According to LAK on r²SCAN geometries, an O atom (bonded to 2 Ga and 1 Zn; to 2 Ga without the defect; 3.68 Å from the defect) at interstitial H (charge +1; as a hydroxyl; nearest metals Ga at 2.5 Å, In at 2.7 Å, Zn at 2.7 Å, Zn at 2.7 Å and Zn at 2.9 Å) in amorphous mixed oxide of indium, gallium and zinc in the atomic proportions 1:1:2 (remark: such values missed their lab check; a learned potential made the glass) has a ¹⁷O NMR quadrupolar coupling parameter C_Q of 5.31 MHz.

According to TASK, Zr replacing Si near the interface of (100)-oriented orthorhombic Hf0.5Zr0.5O2 on amorphous SiO2 (z = 1.1 Å into a-SiO2 (z = 0 at interface 1), bonding neighbors: 4 O) (remark: one site in one model; a metastable level in HSE06; the same calculation in HSE06 missed its lab check) has a (+1/0) charge transition level above the VBM of orthorhombic Hf0.5Zr0.5O2 of 0.09 eV.

According to rev-vdW-DF2//r²SCAN+rVV10, the reaction WF6 → WF5* + F* (dissociative adsorption) on AlN(10-10) clean surface (in-plane supercell area 0.93 nm²) (remark: not checked against measurements) has a reactant adsorption energy (negative if bound) of -3.51 eV.

According to DD-RSH-CAM, a Zn_Al center in ScAl7N8 (scandium aluminum nitride) (Cm, no. 8) (ordered alloy, Wyckoff position 2a, coordinated by 4 N at an average distance of 1.91 Å) (remark: a further charge may be stable; this method missed its lab check) has a max. stable charge state q of 0.00 e.

According to PBEsol, the band of the scissor of SH2 bonded to Zn (2 modes per cell) at the reacting site after the step S-H* + HfCl4 → S-HfCl3* + HCl on zinc-blende ZnS(110), with one H2S for each top Zn, a third of them split into SH and H (1.2 nm² cell) (remark: not checked against measurements; the product may have lower forms; rough, from few k-points) has a sum of the two in-plane components of the infrared intensity per cell of 100 km/mol.

At the DD-PBE0 level, molecular O2 at an interstitial site in a-In-Zn-O (In:Zn atomic ratio 1:2) (mean of void-adjacent sites) (remark: a learned potential made the glass; not checked against measurements, and a related check on crystals missed) shows a U_eff of 0.52 eV.

At the optB88-vdW//rev-vdW-DF2 level, the reaction NH3* → NH2* + H* on Ir(111) precovered with 1.9 hfac per nm² (1.61 nm² cell, hfac: hexafluoroacetylacetonate) (remark: the same calculation in rev-vdW-DF2 missed its lab check on clean surfaces' barriers; the clean surface's cell may differ in width) shows a transition-state destabilization relative to the clean surface, both energies referenced to the gas (positive = less stable) of 0.03 eV.

At the HSE06 on r²SCAN geometries level, a Zn atom (bonded to 4 O; to 5 O without the defect; 2.43 Å from the defect) at interstitial H (charge +1; as a hydroxyl; nearest metals Zn at 2.4 Å, Ga at 2.5 Å, Zn at 2.5 Å, In at 2.9 Å and In at 3.1 Å) in amorphous In-Ga-Zn oxide (In:Ga:Zn = 3:2:1) (remark: such values missed their lab check; a learned potential made the glass) shows a ⁶⁷Zn NQCC (C_Q) of 34.0 MHz.

According to ωB97M-V/SMD//B3LYP-D4, the aqueous Zr(OH)3-OZr(OH)3 + H3PO4 reaction (Zr–O cleavage, ZrO2 cluster model) (plus 2 explicit H2O, etchant conc. 1 M, route beginning with attachment of the incoming group to the metal) (remark: this method missed its lab check; another path, with a much lower barrier, may be taken instead; the metal has fewer neighbors than in many solids, so may react far more easily than its film; the metal may hold too few waters; ωB97M-V's barriers on metals are below measured ones; forms with a further bridge, which can be much lower, were left out) has a gas-phase electronic component of the free-energy barrier at 25 °C of 200.8 kJ mol⁻¹, an implicit solvation contribution to the free energy barrier at 25 °C of -150.3 kJ mol⁻¹, a ZPE part of the Gibbs barrier (25 °C) of -1.1 kJ mol⁻¹, a thermal enthalpy contribution to ΔG‡ at 25 °C of -1.7 kJ mol⁻¹ and an entropic contribution (−TΔS‡) to the Gibbs free energy of activation at 25 °C of 2.8 kJ mol⁻¹.

At the r²SCAN+rVV10 level, wurtzite AlN with Mg on 12.5% of the cation sites and Zr on 12.5% of the cation sites, with the dopants filling adjacent basal planes in turn (stress-free, Al36Mg6Zr6N48 cell, uniform polarization reversal through the layered hexagonal structure) (remark: not checked against measurements) shows an activation barrier for ferroelectric switching of 176.2 meV per formula unit, an energy of the polarization-reversed state with respect to the starting state, for a fixed dopant arrangement of 0.0 meV per formula unit and a switched charge density along c divided by two (Ps) of 126.7 μC cm⁻².

According to rev-vdW-DF2, the band of the Si-O stretch of OH bonded to Hf and Si (2 modes per cell) at the reacting site after the step O-H* + HfCl4 → O-HfCl3* + HCl on 4H-SiC(0001) slab with one OH adsorbed on every first-layer Si atom (1.0 nm² per periodic cell) (remark: an idealized termination; the product may have lower forms) has an intensity-weighted mean harmonic frequency of 743 cm⁻¹.

At the PBEsol level, the band of the antisymmetric Ga-N stretch of N bonded to three Ga and Hf (the 3rd highest in wavenumber of 3 such; one mode per cell) at the reacting site after the step HfCl4 → HfCl3* + Cl* on bare GaN(10-10) (1.0 nm² cell) (remark: not checked against measurements; the product may have lower forms; less sure, as it couples to atoms that were held) shows an absolute IR intensity A per cell (E-field perpendicular to the surface) of 5.8 km/mol.

At the r²SCAN+rVV10 level, the band of the twist of CH2 bonded to C and N (mixed with the wag of CH2 bonded to C and N; the higher in wavenumber of 2 such; one mode per cell) at the reacting site before the step O-H* + (O)2Hf(NEtMe)2* → (O)3Hf(NEtMe)* + HNEtMe (earlier: Hf(NEtMe)4 binds at O-H and loses NEtMe as HNEtMe, then the grafted group loses NEtMe as HNEtMe to another O-H) on amorphous SiO2 slab bearing 4.1 OH per square nanometer of surface (1.5 nm² per periodic cell) (remark: such values missed their lab check in r2SCAN+rVV10; one small patch, and a learned potential made the glass) shows a harmonic vibrational frequency of 1333 cm⁻¹.

According to r²SCAN on HSE06 geometries, the Mg_Ti-N_O complex in anatase TiO2 (charge 0, spin 1/2, about Cs symmetry, nucleus: Ti with 5 O at 1.77 to 2.06 Å and 1 N at 2.02 Å, 2.02 Å from the atom with the most spin) (remark: in a test radical the isotropic part was over 25% off the all-electron value) has a ⁴⁷Ti isotropic hyperfine coupling constant of 4.69 MHz and a ⁴⁷Ti anisotropic hyperfine coupling b (A∥ = a + 2b) of 0.41 MHz.

According to r²SCAN+rVV10, the reaction Sb(CH3)3(g) → Sb(CH3)2* + CH3* (dissociative adsorption) at the two atoms of one dimer (bare Si and bare Si) on silicon (001)-2x1 passivated with hydrogen except at the sites involved (A_cell = 2.36 nm²) (remark: not checked against measurements) has an E_ads before reaction (negative = bound) of -1.46 eV and a product energy relative to the isolated reactants of -3.05 eV.

At the r2SCAN level, a regular Al atom (as a self-trapping site) near the interface of amorphous Al2O3 on amorphous InGaZn4O7 (z = 2.2 Å into a-Al2O3 (z = 0 at interface 2), bonding neighbors: 4 O) (remark: one site in one model; shallow levels aren't counted) shows a stable charge state q for any EF in the a-InGaZn4O7 gap of 0.00 e.

At the r²SCAN+rVV10 on rev-vdW-DF2 geometries level, an ordered monolayer of the phosphonic acid C18H39O3P (R-PO(OH)2 → RPO3H* + ½ H2, R = octadecyl) on bare W(110) (remark: this kind of calculation missed its lab check) shows an optimal packing density among 3.54, 4.04 and 4.72 (lowest energy per molecule) of 4.72 molecules/nm².

At the HSE06 level, Ga vacancy point defect near the junction of GaN(0001) and Al0.25Ga0.75N lattice-coherent with it in the plane (1.0 Å into the Al0.25Ga0.75N from interface 2, the N-face (000-1) of GaN against Al0.25Ga0.75N, site bonded to 4 N) (remark: one site in one model; a metastable level; the defect moves or rebonds away from this site; not converged with the cell's size; this method missed its lab check; includes rebonding) shows a vertical transition level relative to the valence band maximum of GaN, q = +3 → +2 of 2.10 eV, a reorganization energy in the final charge state, q = +3 → +2 of 1.09 eV, a vertical transition level relative to the valence band maximum of GaN, q = +2 → +3 of -0.11 eV, a reorganization energy in the final charge state, q = +2 → +3 of 1.12 eV and a ΔQ = (Σ mi ΔR_i²)^½ between charge states +3 and +2 of 4.3 amu^½ Å.

According to r²SCAN+rVV10, gallium-doped Hf0.25Zr0.75O2 in the polar Pca2_1 phase, Ga on 6.25% of cation sites with compensating V_O on 1.56% of O sites (zero stress, one Zr23Hf7Ga2O63 special quasirandom structure (SQS)) (remark: not checked against measurements) has a BH of 202 GPa and an isotropic aggregate shear modulus, (GV + GR)/2 of 93 GPa.

At the r²SCAN ΔSCF on r²SCAN+rVV10 geometries level, an I atom (bonded to 3 Mo of the surface; one of 4 alike) of reacted SiI4 (split into Si (on Mo) and 4 × I (on Mo)) on bare Mo(110) surface (areal coverage of 0.89 per square nanometer) (remark: its lab check passed, but had no case like this; other products may be lower) shows a BE(I 3d5/2) relative to the Fermi edge with single-line experimental calibration of 620.05 eV.

According to B2GP-PLYP-D3(BJ)//ωB97X-D3(BJ), the gas-phase dissociative ionization e⁻ + Sb(SiMe3)Cl2 → Sb(SiMe3)Cl⁺ (rearranged) + Cl + 2 e⁻ (remark: not checked against measurements) has a thermochemical threshold at 0 K of 10.58 eV.

At the RPBE level, Mn_Al at the CSL interface between NiAl(110) and wurtzite AlN(000-1) with N termination of the AlN (one solute atom per 0.93 nm², with AlN strained 3.7% and -2.7% to fit a 8:11 surface-cell match at 12.4° rotation) (remark: not checked against measurements; an idealized interface, with no sites tried inside the AlN) shows a segregation energy at the most stable site, relative to a substitutional site in bulk NiAl (negative = favorable segregation) of -0.08 eV.

At the harmonic transition-state theory on optB88-vdW//rev-vdW-DF2 level, the elementary step Mo(CO)4* → Mo(CO)3* + CO* over Mo/Si-terminated MoSi2(110) (tetragonal phase) (remark: the same calculation in rev-vdW-DF2 missed its lab check on barriers) shows a log10 of the reverse rate coefficient in s⁻¹ per surface site at 300 °C, for unit coverages of the reacting species of 9.8.

According to PBEsol ΔSCF on r²SCAN geometries, F on O's site next to Si on La's site in hexagonal La2O3 (P-3m1) (charge 0, on the O site with 4 La at 2.37 to 2.45 Å, atom: Si with 3 O at 1.72 to 1.82 Å, part of the defect) (remark: such values missed their lab check; the frozen core may make Si's shifts 10 to 20% too large) has a Si 2p XPS chemical shift vs. Si on the La site (q = +1) of -1.35 eV.

At the rev-vdW-DF2 level, an ordered monolayer of the alcohol C4H10O (R-OH → RO* + H*, R = butyl, H* on a surface anion) on bare monoclinic ZrO2(-111) (2.25 molecules per nm², 1 per cell) (remark: not checked against measurements) shows a SAM formation energy per molecule vs the unfunctionalized surface and gas-phase precursor (negative if exothermic) of -1.73 eV and a reaction energy per unit area relative to the uncoated surface and gas-phase molecules (negative = favorable) of -3.9 eV/nm².

According to PBEsol, the A step, running along a close-packed direction and exposing a square microfacet, on Ti-terminated (111) terraces of TiN (titanium nitride) (Fm-3m, no. 225) (single-height step on vicinal (113) with 4.3 Å wide terraces, no reconstruction, PBEsol lowest-energy edge at midpoint chemical potentials, minimum coordination number 3 at N, 1.3 extra N atoms per repeat unit with respect to the bulk and terraces) (remark: such dipoles came out smaller than the few measured ones) has a step dipole moment per repeat unit (positive when it reduces the work function) of 0.069 D.

At the r2SCAN level, mode I cleavage on (100) in TaP (tantalum phosphide) (I4_1md, no. 109) (NbAs-type structure, a cut that shares one atomic plane's atoms between the two sides, with P outermost on one side and Ta and P on the other) shows a number of broken bonds per unit area of 26.4 per nm² and a longitudinal modulus along the plane normal of 378 GPa.

According to HSE06, Ca on Ga's site next to a vacancy of O in beta-Ga2O3 (C2/m) (charge +3, spin 1, on the Ga site with 4 O at a mean 1.84 Å and the O site with 3 Ga at a mean 1.91 Å, about C1 symmetry, nucleus: O with 3 Ga at 1.84 to 1.98 Å, 2.55 Å from the atom with the most spin) has an a_iso(¹⁷O) of -14.2 MHz, an A_dip(¹⁷O) (A∥ = A_iso + 2A_dip) of -10.5 MHz, an oxygen-17 quadrupole coupling constant (QCC) of 3.46 MHz, an EFG asymmetry (Vxx − Vyy)/Vzz of 0.06, a spin-up minus spin-down electron count in the atom's Voronoi cell of 0.119 electrons and an integrated s spin density inside the atomic PAW sphere of 0.004 electrons.

According to r²SCAN with semicore states, an In atom (bonded to 6 O at 2.14 to 2.31 Å) (the lower in coupling of 2 such) in amorphous mixed oxide of indium, gallium and zinc in the atomic proportions 10:1:1 (defect-free, melt-quenched sample 7) (remark: such values missed their lab check, which had only other elements; a learned potential made the glass) has a quadrupole coupling constant C_Q of ¹¹⁵In of 177 MHz.

According to r²SCAN on PBEsol geometries, random substitution of ruthenium by zinc in Ru (P6_3/mmc, no. 194) (defect-to-lattice-site ratio 3.1:100) has an electronic density of states at the Fermi energy, N(EF) of 0.80 states/(eV atom).

According to r²SCAN with semicore states, an In atom (bonded to 5 O at 2.09 to 2.21 Å) in a-In-Zn-O (cation ratio In:Zn = 5:1) (defect-free, melt-quenched sample 6) (remark: such values missed their lab check, which had only other elements; a learned potential made the glass; the sign means little, as η is near 1) has a quadrupole coupling constant C_Q of ¹¹⁵In of 173 MHz.

According to RPBE//rev-vdW-DF2, the reaction Ru(dmbd)(CO)* → Ru(dmbd)* + CO* on Al/Ru-terminated RuAl(110) (dmbd: 2,3-dimethylbutadiene) (remark: this method puts whole depositions too far uphill) has a surface reaction energy ΔE, each adsorbate in its own cell of -0.44 eV.